Computed values

Within transition-state theory on rev-vdW-DF2//r²SCAN+rVV10, (1-ethyl-1,4-cyclohexadiene)(ethylbenzene)ruthenium adsorbed on a full inhibitor layer of acetic acid (bound by AcOH + OH* → C2H3O2* + H2O; 3.4 per nm²) on a-SiO2 with an OH site density of 4.1 sites/nm² (1.45 nm² surface unit cell, gas-phase pressure of 10 Pa) (remark: not checked against measurements; one patch of a glass that a learned potential made; the slab has a lower form; with estimated vibrations) is found to have a log10 of the equilibrium fractional coverage by the intact molecule, ignoring reactions (250 °C) of -9.3.
H2 adsorbed on amorphous Al2O3 surface with 7.2 OH groups per nm² after tetrakis(dimethylamido)molybdenum reacts with O-H* to form O-Mo(NMe2)3* and release dimethylamine (1.11 nm² surface unit cell, gas-phase pressure of 10 Pa) was studied in transition-state theory on optB88-vdW//r²SCAN+rVV10 (remark: not checked against measurements; a structure isn't fully relaxed; its electronic state is in doubt; one patch of a glass that a learned potential made; the precursor's own reaction is doubtful; the slab has a lower form), where its log10 of the equilibrium fractional coverage by the intact molecule, ignoring reactions (250 °C) equals -9.6.